MgH4C4O6 (C2/c), (11-1) slab, MgH termination above 2 O, from the bulk band edges by HSE06 hybrid DFT -> electron affinity χ 1.69 eV